Task: estimate the optB86b-vdW result for orthorhombic Pb3STeSe (Cmcm).
Answer: calculated band gap 0.25 eV